HSE06-D3(BJ)//r2SCAN+rVV10 with a ωB97M-V cluster correction predicts that the etch step H(g) → H (on the site's neighbour Si), with the surface's Ge-Si parted (the first reaction of H• near the Si-Si back bond of (*GeF)(*Si)2SiF) on Si0.5Ge0.5(100)-(2×1), with one F on each dimer atom (near the site: one Si that starts bonded to Si at 2.35, Ge at 2.40, Ge at 2.40 and Ge at 2.40 Å, 1.22 nm² cell) (remark: not checked against measurements; one random arrangement of the alloy) has an energy of reaction (infinitely separated reactants to product) of -1.18 eV. LDA predicts that layered hexagonal (held flat) GaN with Mg on 16.7% of the cation sites and Hf on 16.7% of the cation sites (clamped to the wurtzite phase's (0001) plane at -2% biaxial strain, one quasi-random Ga32Mg8Hf8N48 cell) (remark: not checked against measurements) has an a lattice parameter of 3.187 Å and a lattice constant c of 5.051 Å. r2SCAN+rVV10 predicts that the band of the antisymmetric C-H stretch of CH3 bonded to C (6 modes per cell) at the reacting site after the step O-H* + Si(OEt)4 → O-Si(OEt)3* + EtOH on OH-terminated amorphous InGaZnO₄ (6.9 OH nm⁻²) (1.2 nm² supercell) (remark: such values missed their lab check in r2SCAN+rVV10; one small patch, and a learned potential made the glass; the product may have lower forms) has a harmonic frequency ω of the band's lowest-frequency mode of 3080 cm^-1 and an upper end of the band's harmonic frequency range of 3104 cm^-1. PBEsol predicts that Ar at the Σ13 (320)[001] symmetric tilt grain boundary in fcc Cu (one solute atom per 0.69 nm²) (remark: only its sign in r2SCAN was checked against measurements) has a Rice-Wang change in work of separation per solute atom, solute at its most stable site on either fracture surface (negative if embrittling) of -4.37 eV. r²SCAN gives substitutional Hf on the Al site complexed with an O monovacancy (Hf_Al–V_O) in rhombohedral lanthanum aluminate (R-3c, no. 167) (charge +1, atom: Al with 5 O at 1.90 to 1.91 Å, 1.9 Å from the defect) (remark: the vacancy's electrons may be shared out unevenly) a ground-state Bader charge of Al of 2.19 e and a shift in the QTAIM atomic charge of Al from its value in the defect-free crystal of -0.33 e. transition-state theory on ωB97M-V//r2SCAN+rVV10 gives the ligand transfer F* + GeCl4 → Cl* + GeFCl3, which hands Cl to the added Al atom (originally bonded to 5 F) on alpha-AlF₃ (01-12) slab with one surplus AlF₃ formula unit on the surface (surface unit cell of 1.92 nm²) (remark: r2SCAN+rVV10 missed its lab check on barriers; a higher saddle may lie on the way; a lower path may exist; the barrier may be largely the molecule's release from another site; the products lie above the transition state) a log10 of the rate in s⁻¹ at which a free site reacts over the barrier with the gas at 1 Torr, 150 °C of -6.5, a log10 of the rate in s⁻¹ at which a free site reacts over the barrier with the gas at 1 Torr, 250 °C of -4.9, a log10 of the rate in s⁻¹ at which a free site reacts over the barrier with the gas at 1 Torr, 350 °C of -3.7, a log10 of the rate constant (s⁻¹) from the adsorbed state at 150 °C of -2.6, a log10 of the rate constant (s⁻¹) from the adsorbed state at 250 °C of 0.5 and a log10 of the rate constant (s⁻¹) from the adsorbed state at 350 °C of 2.6. ωB97X-D3(BJ) predicts that gaseous CrCp(CO)2(NO)⁻ (doublet, anion of: dicarbonyl(cyclopentadienyl)(nitrosyl)chromium) has a ρ_spin per CO ligand (Hirshfeld) of 0.00 and a NO Hirshfeld spin population of 1.18. HISS + transition-state theory with r2SCAN prefactors predicts that V_O defect in amorphous In-Ga-Zn oxide, In/Ga/Zn = 3/1/2 (S7 (168-atom structural model)) (remark: a learned potential made the glass; not checked against measurements) has a log10 D (cm²/s) at 100 °C, q = +2 of -26.9. HSE06 on r2SCAN geometries predicts that a Zn atom (bonded to 4 O at 1.93 to 2.00 Å) in amorphous indium-zinc oxide (1:5 In:Zn) (defect-free, melt-quenched sample 4) (remark: such values missed their lab check; a learned potential made the glass; the sign means little, as η is near 1) has a ⁶⁷Zn NQCC (C_Q) of -17.3 MHz. HSE06-D3(BJ)//r2SCAN+rVV10 predicts that the reaction Al* + 3 HCl(g) + DME(g) → Al vacancy holding 3 H + AlCl3(DME)(g) (DME = 1,2-dimethoxyethane) at a top Al atom (originally bonded to 3 O) on clean α-Al₂O₃(0001) surface (surface unit cell of 1.37 nm²) (remark: not checked against measurements) has an energy change of the overall reaction per etched atom of -2.60 eV. HSE06 on r2SCAN geometries predicts that As on Si's site at the perfect 60° dislocation in Si (Fd-3m) (Burgers vector 1/2⟨110⟩, line along ⟨110⟩, glide plane (111), core structure: glide set, with a 5/7 ring and its core atoms paired along the line, one defect per 15.4 Å of line) (remark: the same calculation in r2SCAN missed its lab check) has a defect–dislocation binding energy at EF = EV + 0.23 eV, positive for attraction of 0.27 eV and a defect–dislocation binding energy at EF = EV + 0.73 eV, positive for attraction of 0.27 eV. r²SCAN predicts that substitutional Ca on the Al site complexed with substitutional Ge on the Al site (Ca_Al–Ge_Al) in wurtzite aluminum nitride (P6₃mc, no. 186) (lowest-energy configuration for each charge state) (remark: not checked against measurements) has a lowest principal value of the elastic dipole tensor for q = +1, EF = E_VBM (positive = expansive) of 13.7 eV, a middle principal elastic dipole moment at charge +1, Fermi level at VBM (sign convention: positive expands the crystal) of 15.1 eV and a largest principal elastic dipole component, q = +1, Fermi level referenced to and set at the VBM (positive sign for lattice dilation) of 20.3 eV.